According to SevenNet-l3i5 (machine-learned potential), the (100) surface of Co2 Ga5 La1 (#71) (9.9 Å thick) has a surface formation energy of 1.05 J/m². According to DFT-HSE06, the (100) surface of Cu1 O2 Sr1 (#63) (7.2 Å thick) (remark: doubtful: it includes the strain energy of another functional's geometry) has a surface formation energy of 0.89 J/m².